When V2Se3 (P-1, no. 2) is calculated with r²SCAN, the shear modulus G is 42.4 GPa, the elastic modulus (E) is 105 GPa, the Poisson's ratio σ is 0.24, the calculated density is 5.52 g/cm³, the bulk modulus B is 66.7 GPa and the elastic anisotropy (universal index) is 0.09.
When Ni6InSb (Pmm2) is calculated with r²SCAN, the shear modulus G is 62.2 GPa, the elastic modulus (E) is 168 GPa, the Poisson's ratio σ is 0.35, the calculated density is 9.75 g/cm³, the bulk modulus B is 183 GPa and the elastic anisotropy (universal index) is 0.31.
We ran r²SCAN on SrCa2Pt9 (R-3m) and found that its shear modulus G is 66.3 GPa, its elastic modulus (E) is 175 GPa, its Poisson's ratio σ is 0.32, its calculated density is 14.3 g/cm³, its bulk modulus B is 161 GPa and its elastic anisotropy (universal index) is 0.39.
We ran r²SCAN on LaRu2RhB2 (Cmmm) and found that its shear modulus G is 109 GPa, its elastic modulus (E) is 279 GPa, its Poisson's ratio σ is 0.29, its calculated density is 9.51 g/cm³, its bulk modulus B is 218 GPa and its elastic anisotropy (universal index) is 0.25.
When SrPdAsO6 (P312, no. 149) is calculated with r²SCAN, the shear modulus G is 46.9 GPa, the elastic modulus (E) is 124 GPa, the Poisson's ratio σ is 0.32, the calculated density is 5.09 g/cm³, the bulk modulus B is 105 GPa and the elastic anisotropy (universal index) is 1.2.
We ran r²SCAN on FeRh2Ir8 (C2/m, no. 12) and found that its shear modulus G is 196 GPa, its elastic modulus (E) is 492 GPa, its Poisson's ratio σ is 0.25, its calculated density is 19.5 g/cm³, its bulk modulus B is 334 GPa and its elastic anisotropy (universal index) is 0.26.
When Hf2ZrIn3 (Cmmm, no. 65) is calculated with r²SCAN, the shear modulus G is 58.8 GPa, the elastic modulus (E) is 149 GPa, the Poisson's ratio σ is 0.26, the calculated density is 10.2 g/cm³, the bulk modulus B is 104 GPa and the elastic anisotropy (universal index) is 0.64.
We ran r²SCAN on Pr5Ru3Al2 (I213, no. 199) and found that its shear modulus G is 31.0 GPa, its elastic modulus (E) is 82.1 GPa, its Poisson's ratio σ is 0.32, its calculated density is 7.23 g/cm³, its bulk modulus B is 77.2 GPa and its elastic anisotropy (universal index) is 0.05.
We ran r²SCAN on Y2Au4AlSi3 (P-4m2) and found that its shear modulus G is 53.2 GPa, its elastic modulus (E) is 140 GPa, its Poisson's ratio σ is 0.31, its calculated density is 9.62 g/cm³, its bulk modulus B is 125 GPa and its elastic anisotropy (universal index) is 0.07.
When Zr8Fe2Zn (C2/m, no. 12) is calculated with r²SCAN, the shear modulus G is 33.3 GPa, the elastic modulus (E) is 89.2 GPa, the Poisson's ratio σ is 0.34, the calculated density is 6.83 g/cm³, the bulk modulus B is 91.2 GPa and the elastic anisotropy (universal index) is 0.41.
When CaIr2 (P63/mmc, no. 194) is calculated with r²SCAN, the shear modulus G is 79.1 GPa, the elastic modulus (E) is 208 GPa, the Poisson's ratio σ is 0.31, the calculated density is 13.3 g/cm³, the bulk modulus B is 184 GPa and the elastic anisotropy (universal index) is 0.19.
When LuBi2O4Cl (P4/mmm) is calculated with r²SCAN, the shear modulus G is 43.1 GPa, the elastic modulus (E) is 110 GPa, the Poisson's ratio σ is 0.27, the calculated density is 8.76 g/cm³, the bulk modulus B is 71.4 GPa and the elastic anisotropy (universal index) is 1.9.